DFT results

We ran HSE06@PBE on In7Te10 (R32) and found that its calculated energy band gap is 1.65 eV. We ran PET-OMat-S (machine-learned potential) on AlGaIn2Sb4 (Cm) and found that its formation energy per atom is -0.12 eV atom⁻¹. We ran DFT (r2SCAN) on SnSi7 (P-43m) and found that its empirically estimated Vickers hardness is 9.002 GPa, its longitudinal sound velocity v_l (polycrystalline) is 7.431 km/s, its isotropic aggregate V_S is 4.450 km/s and its Debye temperature derived from elastic moduli is 525.2 K. When zircon-type ScPO4 (I41/amd) (+0.75% uniaxial strain along [110]) is calculated with DFT (r2SCAN) (remark: doubtful), the effective mass of electrons is 2.65 m_0. When beta-H2CdO2 (-0.5% (0001) biaxial strain) is calculated with GW (G0W0 from PBE), the calculated direct gap E_g,dir is 4.010 eV. When rock-salt InN (Fm-3m) (using the ScN cell parameters) is calculated with DFT (PBEsol), the arithmetic mean of the Voigt and Reuss shear moduli is 145.1 GPa, the Young's modulus (Voigt–Reuss–Hill average) is 374.9 GPa, the elastic tensor component C11 is 508.8 GPa, the elastic tensor component C12 is 196.3 GPa and the elastic tensor component C44 is 138.0 GPa. When CaBaSb4 (Pm) is calculated with PET-OMat-S (machine-learned potential), the lowest optical-branch frequency at the BZ center (negative for an imaginary mode) is 41.25 cm-1. We ran DFT (PBEsol) on a sheet of InCl3 (on the lattice of InBr3) (remark: doubtful) and found that its hole effective mass (harmonic mean over directions) is 5.662 m_0.